First-principles data

Compound & Symmetry & Method & Result \\
\hline
AtAu$_{4}$Cl$_{3}$ & Cmm2 & r2SCAN+rVV10 & NN Au–Cl separation 2.33 Å; NN Au–At separation 2.68 Å \\
As$_{2}$BiLa$_{4}$Se & P2/m & r2SCAN+rVV10 & NN La–As separation 3.05 Å; NN La–Se separation 3.17 Å; NN La–Bi separation 3.22 Å \\